DFT results

| compound | space group | method | bulk elastic modulus [GPa] |
|---|---|---|---|
| Th$_2$CN | R$\bar{3}$m, #166 | r2SCAN+rVV10 | 174 |
| TaTe4 | P4/mcc | DFT (r2SCAN) | 38 |
| Ag$_3$Ca$_3$GeP$_2$ | P$\bar{6}$2m, #189 | DFT (r2SCAN) | 71 |
| GaMn$_7$N$_2$ | Fm$\bar{3}$m, #225 | DFT (r2SCAN) | 126 |
| Zr$_4$N$_3$ | C2/m, #12 | DFT (r2SCAN) | 210 |
| Ga$_2$CuIr | Cmme, #67 | DFT (r2SCAN) | 187 |
| Ag$_6$SrBa$_8$ | R$\bar{3}$, #148 | DFT (r2SCAN) | 15 |
| RuTcHf$_2$ | Fm$\bar{3}$m, #225 | DFT (r2SCAN) | 204 |